Simulation summary

As measured, unstrained CdSe (zincblende, F-43m) has a band gap of 1.7 eV (300 K). zinc-blende cadmium selenide (under biaxial strain of -3% in the (111) plane) was studied in r2SCAN, where its computed smallest direct gap equals 0.958 eV.
Within r2SCAN, In₃Hg₂CdSb₃S₃ (#8) is found to have a heat of formation of -0.32 eV/atom.
Al₅CuTi₂ (#123) was studied in EAM (force field), where its frequency of the lowest Γ-point optical mode (negative values denote imaginary frequencies) equals 105.8 1/cm.
Mg₄Ba₃O₇ (#71) was studied in r2SCAN, where its N(E) within ~0.4 eV of EF equals 0.086 states/eV per atom.
VWGe2Si2 (C2/m) was studied in r2SCAN, where its atomic volume equals 13.8 Å³/atom.
Co₃Ti (#166) was studied in v2-sregTM, where its net magnetization equals 0.69 Bohr magnetons per atom.
Ca4As2HI (R-3m) was studied in r2SCAN+SOC, where its electron effective mass m* equals 0.59 m0.
Within WC, Al₃P₂Sb (#119) (-1% uniaxial strain parallel to [001]) is found to have a computed energy gap of 0.96 eV.
Within r2SCAN+D3(BJ), Hf3Te2 (I4/mmm) (+1.5% biaxial strain in the (001) plane, other dimensions held) is found to have a frequency of the lowest Γ-point optical mode (negative values denote imaginary frequencies) of 57.07 1/cm.
BiSrNa (#216) was studied in PBEsol (remark: doubtful), where its static dielectric constant κ equals 11.3.
Within PBEsol+SOC, Mn₃Be₃Se₄Te₂ (#156) (remark: not the ground state) is found to have a net magnetization of 1.19 Bohr magnetons per atom.
Within r2SCAN, TiIr4Pt (F-43m) is found to have a computed energy gap of 0.00 eV.